Calculated properties

formula & space group & system & functional & remark & result & lab value \\
\hline
cubic gallium antimonide & - & +1% [110] uniaxial strain & PBE & - & crystallographic density D_x 5.271 g/cm3; average nearest-neighbor distance 2.692 Å; min. Ga–1NN distance 2.692 Å; longest Ga bond length in the first coordination shell 2.700 Å; average transverse strain -0.234 % & unstrained GaSb (F-43m): density 5.61 g/cm³ (300 K) \\
tetragonal Ba1 Ca1 O6 Sn2 & P4/mmm & - & CHGNet 0.3.0 (machine-learned potential) & without LO-TO splitting & maximum zone-center phonon frequency (no LO-TO splitting) 721 1/cm & - \\
Cd2SnGeO6 & R3 & +1% biaxial strain in the (0001) plane, other dimensions held & PBE+D3+SOC & - & reciprocal of the direction-averaged inverse hole effective mass 2.124 m_e & - \\
MgV2O6 & C2/m & at 2 GPa & PBEsol & - & lowest zone-center optical phonon frequency (negative if imaginary) 175.6 1/cm; mean high-frequency relative permittivity 5.588; zero-frequency electronic refractive index (directional average) 2.364 & - \\
orthorhombic rubidium hydroxide & Cmcm & - & PBE & - & cell volume per atom 18.5 Å3/atom & - \\
SnGeSi2O8 & Pmmm & +1.5% uniaxial strain along [010] & PBEsol & - & lattice constant a 2.856 Å; b-axis lattice constant 6.292 Å; c lattice constant 6.308 Å; crystallographic density D_x 5.500 g/cm3; average nearest-neighbor distance 1.840 Å; min. Ge–1NN distance 1.909 Å & - \\
tetragonal Cu1 In3 & P4/mmm & - & PBE & - & c-axis resistivity scaling figure of merit (ρ_0λ) 10.14 10⁻¹⁶ Ω m² & - \\
monoclinic Mn1 Pb1 S2 & C2/m & - & LDA & doubtful & conduction-band effective mass 0.31 m_e & - \\